Calculated properties

When CsBrF (space group I4/mmm, no. 139) is calculated with r2SCAN meta-GGA, the density is 4.16 g/cm³, the E_hull (compound itself excluded from the hull) is -18 meV atom⁻¹ and the crystal binding energy relative to isolated atoms is 2.93 eV/atom.
We ran GGA-PBE on EuAuIn (space group Pnma, no. 62) and found that its density is 10.02 g/cm³, its E_hull (compound itself excluded from the hull) is 9 meV atom⁻¹, its crystal binding energy relative to isolated atoms is 3.13 eV/atom and its density of states at the Fermi energy is 0.76 per eV per atom.
We ran r2SCAN meta-GGA on LaLuAg2Au2 (space group Imm2) and found that its density is 11.40 g/cm³, its crystal binding energy relative to isolated atoms is 4.02 eV/atom and its density of states at the Fermi energy is 0.58 per eV per atom.
We ran r2SCAN meta-GGA on VMoSi4 (space group P4/mmm, no. 123) and found that its density is 5.53 g/cm³, its E_hull (compound itself excluded from the hull) is 36 meV atom⁻¹, its crystal binding energy relative to isolated atoms is 5.26 eV/atom and its density of states at the Fermi energy is 0.27 per eV per atom.
We ran r2SCAN meta-GGA on CsLiBe2As2 (space group P-3m1) and found that its density is 4.13 g/cm³, its E_hull (compound itself excluded from the hull) is 76 meV atom⁻¹ and its crystal binding energy relative to isolated atoms is 3.10 eV/atom.
We ran r²SCAN+rVV10 on Ti3AsTe2 (space group R-3m, no. 166) and found that its density is 6.47 g/cm³, its E_hull (compound itself excluded from the hull) is 56 meV atom⁻¹, its crystal binding energy relative to isolated atoms is 4.69 eV/atom and its density of states at the Fermi energy is 0.57 per eV per atom.
We ran r2SCAN meta-GGA on LaOs3BeB (space group P63/mmc) and found that its density is 14.10 g/cm³, its crystal binding energy relative to isolated atoms is 6.51 eV/atom and its density of states at the Fermi energy is 0.78 per eV per atom.
We ran GGA-PBE on CsNbB2O6 (space group Pmn21, no. 31) and found that its density is 3.71 g/cm³, its E_hull (compound itself excluded from the hull) is -18 meV atom⁻¹ and its crystal binding energy relative to isolated atoms is 6.42 eV/atom.
When EuNbO3 (space group Pm-3m, no. 221) is calculated with GGA-PBE, the density is 7.29 g/cm³, the E_hull (compound itself excluded from the hull) is 47 meV atom⁻¹, the crystal binding energy relative to isolated atoms is 6.43 eV/atom and the density of states at the Fermi energy is 0.31 per eV per atom.
When NaCaCrO3 (space group Fddd) is calculated with r²SCAN+U, the density is 4.07 g/cm³ and the E_hull (compound itself excluded from the hull) is 97 meV atom⁻¹.
When SrEuZr2O6 (space group Cmmm, no. 65) is calculated with r2SCAN meta-GGA, the density is 6.19 g/cm³, the E_hull (compound itself excluded from the hull) is 29 meV atom⁻¹, the crystal binding energy relative to isolated atoms is 6.79 eV/atom and the density of states at the Fermi energy is 0.06 per eV per atom.
When K2CmF6 (space group Immm, no. 71) is calculated with r2SCAN meta-GGA, the density is 4.85 g/cm³, the E_hull (compound itself excluded from the hull) is -47 meV atom⁻¹ and the crystal binding energy relative to isolated atoms is 4.57 eV/atom.